## 4H-carborundum, Gd_Si, Wyckoff 2a site, 4-fold coordinated by C, mean neighbour distance 1.88 Å
HSE06 hybrid DFT results
remark: not checked against measurements
most positive stable charge: 1 e
lower limit of the stable charge states: -1 e

## 2H-tungsten(IV) sulfide (P63/mmc), Ta_W
HSE06 hybrid DFT results
remark: this method missed its lab check
most positive stable charge: 0.00 e
lower limit of the stable charge states: -1 e